Simulation summary

1. VSc2Te4 [Cm]: r²SCAN+rVV10 G-modulus 31 GPa, modulus of elasticity in tension 78 GPa
2. CoPd3As2 [P-62m]: r2SCAN G-modulus 42 GPa, modulus of elasticity in tension 116 GPa
3. CoCrHoSi2 [P4/nmm]: r2SCAN G-modulus 93 GPa, modulus of elasticity in tension 226 GPa
4. FeZnO2 [Fdd2]: r²SCAN+U G-modulus 27 GPa, modulus of elasticity in tension 76 GPa
5. CoCrLaSi2 [P4/nmm]: r2SCAN G-modulus 69 GPa, modulus of elasticity in tension 169 GPa
6. Co2MnB2 [Cmmm]: r2SCAN G-modulus 130 GPa, modulus of elasticity in tension 322 GPa
7. MnSO5H [C2/c]: r²SCAN+U G-modulus 28 GPa, modulus of elasticity in tension 71 GPa
8. MnTi7C8 [Fm-3m]: r2SCAN G-modulus 195 GPa, modulus of elasticity in tension 469 GPa
9. Pd7Co2Te6 [C2]: r2SCAN G-modulus 30 GPa, modulus of elasticity in tension 80 GPa
10. calcium arsenide [R-3c]: r2SCAN G-modulus 18 GPa, modulus of elasticity in tension 48 GPa
11. Ni2Co6B [P4/mmm]: r2SCAN G-modulus 59 GPa, modulus of elasticity in tension 160 GPa
12. TaRu2CrBa2NaKO12 [Cmme]: r2SCAN G-modulus 113 GPa, modulus of elasticity in tension 280 GPa
13. Cu3Co2Y [Cmmm]: r2SCAN G-modulus 54 GPa, modulus of elasticity in tension 143 GPa
14. ZnNi3As2 [P6/mmm]: r2SCAN G-modulus 46 GPa, modulus of elasticity in tension 125 GPa
15. copper(III) oxide [Fdd2]: r2SCAN G-modulus 56 GPa, modulus of elasticity in tension 144 GPa
16. BeCo2B [P-6m2]: r2SCAN G-modulus 108 GPa, modulus of elasticity in tension 274 GPa
17. Os3Fe6ScY2B6 [R-3m]: r2SCAN G-modulus 105 GPa, modulus of elasticity in tension 268 GPa
18. ScMnSi [P-62m]: r2SCAN G-modulus 74 GPa, modulus of elasticity in tension 176 GPa
19. FeMn3 [P4/mmm]: r2SCAN G-modulus 78 GPa, modulus of elasticity in tension 189 GPa
20. Cu4Y3ErGe4 [P-3m1]: r²SCAN+rVV10 G-modulus 58 GPa, modulus of elasticity in tension 146 GPa
21. Sc6FeCu5O13 [P-6m2]: r²SCAN+U G-modulus 49 GPa, modulus of elasticity in tension 132 GPa
22. Be4Al7BO16 [P1]: r2SCAN G-modulus 154 GPa, modulus of elasticity in tension 378 GPa
23. Ga2FeGe [P4_2/mnm]: r2SCAN G-modulus 53 GPa, modulus of elasticity in tension 138 GPa
24. AlCoMn2 [F-43m]: r2SCAN G-modulus 93 GPa, modulus of elasticity in tension 215 GPa
25. Be2ZnSi3N6 [Cm]: r2SCAN G-modulus 158 GPa, modulus of elasticity in tension 385 GPa
26. magnesium telluride [P-3m1]: r²SCAN+rVV10 G-modulus 9 GPa, modulus of elasticity in tension 24 GPa
27. Na3BI6 [C2/m]: r2SCAN G-modulus 4 GPa, modulus of elasticity in tension 11 GPa
28. Mo3VMgN6 [P6_322]: r2SCAN G-modulus 184 GPa, modulus of elasticity in tension 446 GPa
29. Be4SiN4 [Pmma]: r2SCAN G-modulus 201 GPa, modulus of elasticity in tension 472 GPa
30. beta-sodium borohydride [P4_2/nmc]: r2SCAN G-modulus 12 GPa, modulus of elasticity in tension 31 GPa
31. Ni3W3SiP2 [P-62m]: r2SCAN G-modulus 105 GPa, modulus of elasticity in tension 279 GPa
32. Al4Cu3Mn [R-3m]: r2SCAN G-modulus 63 GPa, modulus of elasticity in tension 158 GPa